DFT results

DFT-r2SCAN run on YInGa2N4 (yttrium indium gallium nitride) (I-4), (001) plane strained biaxially by -3.6%, remaining dimensions unchanged finished: calculated band-gap energy = 2.1 eV
DFT-r2SCAN run on CsHS (P21/m), on the lattice of RbHS finished: direction-averaged optical dielectric constant = 2.982, static refractive index n(0) averaged over directions = 1.727
DFT (LDA) run on Cu2ZrAs2 (copper zirconium arsenide) (P-3m1) finished: D(E) averaged from about 0.2 eV below to about 0.2 eV above E_F = 0.171 states/eV per atom
DFT-HSE06 run on CoTe5 (P2/m) (remark: doubtful: it relaxed to a cell whose proportions differ from the given one's by over 8%) finished: D(E) averaged from about 0.2 eV below to about 0.2 eV above E_F = 0.487 states/eV per atom
DFT-PBEsol run on CdHgZn2TeSe3 (Cm) finished: G_VRH = 19.50 GPa, modulus of elasticity (Hill average) = 52.22 GPa, highest zone-center phonon frequency of the computed cell = 199.1 cm^-1, ΔH_mix relative to CdHgZn2Se4 (P-42m) and CdHgZn2Te4 (P-42m) = 12.59 meV atom⁻¹, ν (Hill average) = 0.339, longitudinal wave velocity of the polycrystalline aggregate = 3.563 km/s
DFT-PBEsol run on ordered InSe0.5S0.5 (Pmn2_1) (remark: doubtful: it relaxed to a cell whose proportions differ from the given one's by over 8%) finished: v_t (polycrystal) = 1.853 km/s, Debye temperature from elastic constants = 211.1 K
DFT-PBEsol run on Al7P4SbAs2 (P1) (remark: doubtful) finished: effective mass of electrons = 0.31 m_e
BEEF-vdW run on Ga3AlSb2PN (Pm) finished: D(E) averaged from about 0.4 eV below to about 0.4 eV above E_F = 0.128 states/eV per atom, ΔH_mix relative to Ga3AlSb3N (Pmm2) and Ga3AlP3N (Pmm2) = 15.11 meV atom⁻¹
r2SCAN-L run on TaNbCN (R3m) finished: mean atomic volume = 11 Å³/atom
PBEsol+DMFT run on Ti (Pm-3n) finished: largest persistent d-electron local moment in the paramagnet = 0.463 Bohr magnetons, largest instantaneous d-electron local moment = 1.723 Bohr magnetons, quasiparticle mass enhancement 1/Z = 1.354
DFT-HSE06 run on NaPS2 (C2/c), on the lattice of NaAsS2 finished: calculated minimum direct energy gap = 1.734 eV
DFT-r2SCAN run on Hg3ZnSeTe3 (Cm) finished: B_0 = 44 GPa
HSE06+BSE run on SrNbNO2 (P4mm) finished: binding energy of the first direct exciton = 0.366 eV, refractive index n at 589 nm with electron-hole interaction = 2.316
DFT-PBEsol run on Cu3NiAl8 intermetallic (Pm-3m), same cell size and shape as NiPt3Al8 finished: wavenumber of the lowest-lying optical phonon at the Brillouin zone centre (negative if imaginary) = 146.3 cm^-1
WC run on Fr2MoCuI6 (Fm-3m), at 0.5 GPa (remark: not the ground state) finished: calculated band-gap energy = 0.0 eV
PBE0 run on Ag2Cu2TiSe4 (silver copper titanium selenide) (I-42m) finished: calculated minimum direct energy gap = 3.087 eV, G_VRH = 19.32 GPa, modulus of elasticity (Hill average) = 51.10 GPa, stiffness matrix element C11 = 74.77 GPa, stiffness matrix element C12 = 30.36 GPa, stiffness matrix element C13 = 37.04 GPa